{"compound": "Nb₂Mo₃", "space_group": "No. 166", "method": "HSE", "density of states within about 0.2 eV of the Fermi level [states/eV per atom]": 0.421}
{"compound": "TiCo2IrSi5", "space_group": "P3m1", "system": "+1% biaxial strain in the (0001) plane", "method": "HSE03", "density of states within about 0.2 eV of the Fermi level [states/eV per atom]": 0.388}
{"compound": "CdAg5Zn2", "space_group": "I4/mmm", "method": "WC", "remark": "doubtful", "density of states within about 0.2 eV of the Fermi level [states/eV per atom]": 0.294}
{"compound": "Ga₂B₂As₃Sb", "space_group": "No. 156", "system": "biaxial ε∥ = +2%, (10-10) plane", "method": "TM", "density of states within about 0.2 eV of the Fermi level [states/eV per atom]": 0.186}
{"compound": "CdO", "space_group": "No. 225", "method": "GGA-PBEsol", "density of states within about 0.2 eV of the Fermi level [states/eV per atom]": 0.249, "mean Fermi velocity [10⁵ m/s]": 2.298}
{"compound": "Au4CuSn4", "space_group": "I-42m", "method": "HSEsol", "density of states within about 0.2 eV of the Fermi level [states/eV per atom]": 0.384}
{"compound": "ordered Ge₁.₅Si₀.₅C₃", "space_group": "No. 160", "method": "TPSS", "density of states within about 0.2 eV of the Fermi level [states/eV per atom]": 0.136}
{"compound": "Hf₃Cu₄SiGe", "space_group": "No. 174", "method": "AM05", "density of states within about 0.2 eV of the Fermi level [states/eV per atom]": 0.327}
{"compound": "B2 VRu", "method": "DFT-LDA", "density of states within about 0.2 eV of the Fermi level [states/eV per atom]": 1.593, "mean Fermi velocity [10⁵ m/s]": 3.133}
{"compound": "V2Re2Mo3", "space_group": "C2/m", "method": "AM05", "density of states within about 0.2 eV of the Fermi level [states/eV per atom]": 0.628}
{"compound": "YPdAl₅", "space_group": "No. 123", "system": "+1% [100] uniaxial strain, lateral dimensions fixed", "method": "HSE", "density of states within about 0.2 eV of the Fermi level [states/eV per atom]": 0.273, "energy relative to the unstrained cell [meV/atom]": 1.212, "uniaxial stress, positive in tension [GPa]": 1.987}
{"compound": "PdNi₆", "space_group": "No. 166", "method": "r2SCAN-L", "density of states within about 0.2 eV of the Fermi level [states/eV per atom]": 1.442, "spin polarisation near the Fermi level [%]": -76.70, "largest spin moment on one atom [μB]": 0.738}
{"compound": "Mn₃Pd₄In", "space_group": "No. 139", "method": "r²SCAN", "remark": "not the ground state", "density of states within about 0.2 eV of the Fermi level [states/eV per atom]": 0.338, "spin polarisation near the Fermi level [%]": -19.02, "largest spin moment on one atom [μB]": 4.150}
{"compound": "Fe₆InSb", "space_group": "No. 123", "system": "biaxial ε∥ = +3.6%, (001) plane", "method": "HSE12", "density of states within about 0.2 eV of the Fermi level [states/eV per atom]": 0.400, "spin polarisation near the Fermi level [%]": -54.34, "largest spin moment on one atom [μB]": 3.300}
{"compound": "MgAg₅P", "space_group": "No. 123", "method": "WC", "density of states within about 0.2 eV of the Fermi level [states/eV per atom]": 0.327}
{"compound": "SmNiSi", "space_group": "No. 109", "method": "HISS", "density of states within about 0.2 eV of the Fermi level [states/eV per atom]": 0.482, "spin polarisation near the Fermi level [%]": 9.04, "largest spin moment on one atom [μB]": 5.063}
{"compound": "VB3", "space_group": "R-3m", "system": "+1.6% uniaxial strain along [1-100]", "method": "r²SCAN", "density of states within about 0.2 eV of the Fermi level [states/eV per atom]": 0.158, "energy relative to the unstrained cell [meV/atom]": 3.250, "uniaxial stress, positive in tension [GPa]": 8.516}
{"compound": "MnPt₃", "space_group": "No. 123", "method": "PBEsol+SOC", "remark": "not the ground state", "density of states within about 0.2 eV of the Fermi level [states/eV per atom]": 1.079, "largest spin moment on one atom [μB]": 3.385, "largest orbital moment on one atom, in size [μB]": 0.067, "experiment": "MnPt3 (Cu3Au type, Pm-3m): ordered moment 3.6 μB (for Mn, 77 K, atomically ordered)"}
{"compound": "SrCu2Ga2", "space_group": "P4/nmm", "method": "GGA-PBEsol", "density of states within about 0.2 eV of the Fermi level [states/eV per atom]": 0.486}
{"compound": "TiMo₃", "space_group": "No. 166", "system": "biaxial ε∥ = -3%, (11-20) plane", "method": "optB88-vdW", "density of states within about 0.2 eV of the Fermi level [states/eV per atom]": 0.798, "mean Fermi velocity [10⁵ m/s]": 5.401}
{"compound": "Nb₂Co₄Pt₃", "space_group": "No. 164", "method": "HSE", "density of states within about 0.2 eV of the Fermi level [states/eV per atom]": 0.326, "spin polarisation near the Fermi level [%]": 24.28, "largest spin moment on one atom [μB]": 2.081}
{"compound": "ScZr₂Ag₃Al₃", "space_group": "No. 38", "method": "r²SCAN", "density of states within about 0.2 eV of the Fermi level [states/eV per atom]": 0.487}
{"compound": "ScCo2Ga2", "space_group": "I4/mmm", "method": "MGGAC", "density of states within about 0.2 eV of the Fermi level [states/eV per atom]": 0.569}
{"compound": "Ti₃HfCN₃", "space_group": "No. 123", "system": "uniaxially strained by +1.5% along [110]", "method": "r²SCAN", "density of states within about 0.2 eV of the Fermi level [states/eV per atom]": 0.383, "energy relative to the unstrained cell [meV/atom]": 3.418, "uniaxial stress, positive in tension [GPa]": 6.881}